ωB97M-V//ωB97X-D3(BJ) gives gaseous RhF(CO)3 (name: tricarbonylfluororhodium) a root-mean-square radius of the extra electron's orbital in the relaxed anion of 2.1 Å.

B2GP-PLYP-D3(BJ)//ωB97X-D3(BJ) gives gaseous GaMe(NMe2)2 (name: bis(dimethylamido)(methyl)gallium) a vertical ionization energy of 7.45 eV.

optB88-vdW//r2SCAN+rVV10 predicts that the reaction C3H9Si* + H2O → C3H10OSi + H* at a full inhibitor layer of (dimethylamino)trimethylsilane (bound by SiMe3(NMe2) + H* → SiC3H9* + C2H7N; 3.9 per nm²) on amorphous Ta2O5 with 4.7 OH/nm² (in-plane cell area 1.27 nm²) (remark: r2SCAN+rVV10 missed its lab check on layers' densities and losses; a higher saddle may lie on the way; one patch of a glass that a learned potential made; the slab has a lower form) has an activation barrier (from the adsorbed state) of 1.78 eV and a transition-state energy (relative to the separated reactants) of 1.04 eV.

r2SCAN meta-GGA gives wurtzite-structure ZnO (ε = +2% (biaxial), (0001) film, collective wurtzite-to-wurtzite inversion via the layered-hexagonal geometry) (remark: not checked against measurements) a switching barrier of 154.7 meV per formula unit.

PBE0-D3(BJ) predicts that the gas-phase reaction AlMe2(OSiH3) → AlMe(OSiH3) + Me (remark: not checked against measurements) has a bond dissociation enthalpy at 298 K of 333.2 kJ/mol and a reaction entropy at 298 K and 1 bar of 130 J/(mol K).

r2SCAN + spin-orbit coupling gives Pd2Si (space group P-62m, #189) (remark: not checked against measurements) a Fermi surface area summed over both spins of 16.3 Å⁻², a mean Fermi velocity of 7.66 ×10⁵ m/s and a density of states at the Fermi level of 0.193 states/(eV atom).

DFT (PBEsol) gives the hcp Ru(0001) / melt-quenched TiN (thickness ≈ 5 Å) / hcp Ru(0001) trilayer (lowest total energy among 3 small samples, stack order bottom → top, close-packed rows aligned parallel) (remark: the same calculation in r2SCAN missed its lab check; a learned potential made the glass; the film has reacted with the leads) a rigid work of separation (at the weakest rigid cut) of 4.55 J/m², a relaxed work of separation (at the weakest rigid cut) of 3.55 J/m², a rigid work of separation (between the lower Ru and the TiN) of 4.55 J/m² and a rigid work of separation (between the TiN and the upper Ru) of 4.95 J/m².

HSE06 hybrid DFT predicts that an O vacancy next to Nb on the Hf site (VO–NbHf) in baddeleyite-type HfO2 (O site, CN = 4 (Hf), d_avg = 2.20 Å, M = 2 μB (q = -1), 1 μB (q = -2)) (remark: the host also self-traps holes; such values missed their lab check) has an emission width at 0 K (hole capture at charge -2) of 0.48 eV.

HSE06 on r2SCAN geometries predicts that an In atom (neighbours O at 2.05, 2.07, 2.11 and 2.12 Å; nearest metal Zn at 2.95 Å; 2.16 Å from the defect) at an O vacancy (charge +1; the missing O was bonded to 3 In; nearest metals In at 2.1 Å, In at 2.2 Å, In at 2.6 Å, In at 3.3 Å and Zn at 3.5 Å) in amorphous In-Ga-Zn oxide (In:Ga:Zn = 2:1:2) (remark: not checked against measurements; a learned potential made the glass; this method's Ga and In couplings were 30 to 70% too small in two measured radicals; the isotropic part lacks core polarization; this form is never the stable one in HSE06) has an isotropic ¹¹⁵In hyperfine coupling of 435 MHz, a principal ¹¹⁵In hyperfine value (smallest in size) of 417 MHz, a principal ¹¹⁵In hyperfine value (middle in size) of 418 MHz and a principal ¹¹⁵In hyperfine value (largest in size) of 470 MHz.

DD-r2SCAN gives an interstitial H atom next to Mg on the Ga site (H(i)–Mg(Ga)) in monoclinic Ga2O3 (global-minimum configuration found for each charge state) (remark: not checked against measurements) a relaxation volume (charge +1, Fermi level at the valence band top) of 5.8 Å³ and a relaxation volume (charge +1, Fermi level at the conduction band bottom) of 13.0 Å³.

optB88-vdW//rev-vdW-DF2 gives Si(CH3)(OH)(a) → SiCH3(a) + OH(a) on the tungsten (110) surface (remark: not checked against measurements) a reaction energy (each species adsorbed separately) of -0.68 eV.

r2SCAN+rVV10//rev-vdW-DF2 gives the reaction CH3C(CH2)C(CH2)(CH3)O* → dmbd* + O* on Ru(0001) (dmbd: 2,3-dimethylbutadiene) (remark: the same calculation in rev-vdW-DF2 missed its lab check) an activation barrier from the adsorbed reactant of 0.41 eV.